{"compound": "an O vacancy near the interface of nitrided SiO2 on 4H-SiC(11-20)", "system": "0.6 Å into the amorphous SiO2 from interface 1, at a site bonded to 2 Si", "method": "DFT-HSE06", "remark": "one site in one model; a metastable level; this method missed its lab check", "Franck–Condon level for +2 → +1 above the valence band top of 4H-SiC [eV]": 1.67, "structural relaxation energy after vertical charging, q = +2 to q = +1 [eV]": 1.34, "ΔQ (+2/+1) [amu^½ Å]": 3.9}